Calculated properties

| Compound | Case | Theory | Remark | Result |
|---|---|---|---|---|
| hydroxylated α-cristobalite SiO2(101) with 4.9 single silanols per nm² | reaction O-AlMe2* → O-Al(CH2)* + CH4 (hydrogen transfer between ligands; following O-H* + AlMe3 → O-AlMe2* + CH4; the grafted Al is bonded to one O and one OH of the surface), 1.63 nm² cell | r2SCAN+rVV10 | not checked against measurements; a lower path may exist; other bonds change too | energy barrier of the reverse surface reaction, from adsorbed products 4.06 eV |
| Si(001)/Si4O5N2 interface | Si dangling bond (backed by three Si, a model of the Pb1 centre) near the interface, 1.0 Å into the Si from interface 2, total charge +1, reaction: Si-H → bare Si + H in a nearby bond | HSE | one path at one site in one model; the products have a lower arrangement; this method missed its lab check | E_a,rev 0.23 eV |
| a Si dangling bond (backed by three Si) near the interface of SiO2 on Si(001) (model 3) | 0.8 Å into the Si from interface 2, total charge +1, reaction: Si-H + H on an anion → bare Si + H2 | r²SCAN | one path at one site in one model; the H2 is bound to the site; the same calculation in HSE06 missed its lab check | E_a,rev 0.21 eV |
| dimer-reconstructed Si(100)-(2×1) surface with each dimer atom capped by one Br | etch step (*Si)2(*SiBr)SiBr + Br2(g) → (*Si)2SiBr2 + *SiBr2 (Br2 breaking the Si-Si dimer bond), 1.18 nm² cell | r2SCAN+rVV10 | this method missed its lab check on barriers; a ligand bridges two atoms, which the equation doesn't show; a lower path may exist | reverse reaction barrier 0.66 eV |
| bare Ru(0001) surface | reaction Ta(NMe2)5 → Ta(NMe2)4* + NMe2* (dissociative adsorption), 1.01 nm² cell | RPBE//r2SCAN+rVV10 | r2SCAN+rVV10 missed its lab check on barriers; crowded by its periodic images; other bonds change too | E_a,rev 0.63 eV |
| amorphous InGaZnO4 surface with 6.9 OH nm⁻² | etch step *In + *OH + HF(g) + HF(g) → *In-F + HF(g) + H2O(g) (HF turning OH into H2O, with a second HF as the proton's relay, with its F going to In), 1.16 nm² cell | HSE06-D3(BJ)//r2SCAN+rVV10 | not checked against measurements; a higher saddle may lie on the way; one patch of a glass that a learned potential made; the saddle covers only a later part of the step; the saddle covers only part of the step; the surface is metastable, as it has a lower form | transition-state energy relative to the adsorbed products 0.05 eV |
| regular As-As bond near the Al2O3/As-terminated In0.5Ga0.5As(001) interface | 1.2 Å into the In0.5Ga0.5As from interface 1, the upper As-terminated (001) face of In0.5Ga0.5As against Al2O3, total charge 0, reaction: among the atoms of As-As + HF, a step that breaks As-As, Al-O and F-H and forms As-As, As-H, Al-F and Al-F | r²SCAN | one path at one site in one model; a more direct path may be much lower; an end point may not be fully relaxed; not checked against measurements | E_a,rev 1.83 eV |
| bare (0001) surface of α-Al2O3 | ligand transfer O* + CF4 → O-CF3* + F*, which hands F to a top Al atom (originally bonded to 3 O), 1.37 nm² cell | HSE06-D3(BJ)//r2SCAN+rVV10 | not checked against measurements; other bonds change too | reverse reaction barrier 3.79 eV |
| otherwise H-covered Si(001)-2×1 | reaction SiH3* + H* → SiH2* + H2(g) (elimination from an adsorbed fragment; the group's H leaves with the other site's H) at the two atoms of one dimer (Ge-SiH3 and Ge-H), 2.36 nm² cell | HSE06-D3(BJ)//r2SCAN+rVV10 | not checked against measurements; a spin crossing wasn't calculated; a structure isn't fully relaxed; the path's product lies well above the lowest | energy barrier of the reverse surface reaction, from adsorbed products 0.09 eV |
| •Si≡O_3 centre near the polar-face 4H-SiC/SiO2 interface | 4.6 Å into the amorphous SiO2 from interface 1, the Si face, (0001), of 4H-SiC against SiO2, total charge 0, reaction: Si• + HF → Si-F + H | RPBE | one path at one site in one model; the released atom ends up bonded, not free; an end point may not be fully relaxed; more than one step, with one saddle converged; not checked against measurements | E_a,rev 3.48 eV |
| fluorinated monoclinic HfO2(-111), with 18.3 F per nm² | etch step *HfF5 + HCl(g) → *HfF5-Cl + H (on 1 F) (HCl splitting its H-Cl bond), 1.31 nm² cell | ωB97M-V//r2SCAN+rVV10 | not checked against measurements; other bonds change too; the product isn't quite the equation's; the surface is metastable, as it has a lower form | reverse reaction barrier 0.68 eV |
| normal Al-O bond near the interface of a-Al2O3 on a-InGaZn4O7 | 0.9 Å into the amorphous Al2O3 from interface 1, total charge 0, reaction: Al-O + H2 → Al-H + H-O | r2SCAN+rVV10 | one path at one site in one model; not checked against measurements | E_a,rev 0.39 eV |